crystal  system  theory  average length of the stretching bonds [Å]
hydroxylated α-cristobalite SiO2(101) (single silanols, 4.9 OH/nm²)  band of the Si-O stretch of OH bonded to Si (mixed with the bend of OH bonded to Si; motion of the slab's own bonds; 6 modes per cell) at the reacting site before the step O-H* + SiMe3(OEt) → O-SiMe2(OEt)* + CH4, 1.6 nm² cell  rev-vdW-DF2  1.645